Simulation summary

1. CaHfH6 (R-3m): PET-OMat-S (machine-learned potential) lowest optical phonon at the zone centre (negative if imaginary) -535.3 cm⁻¹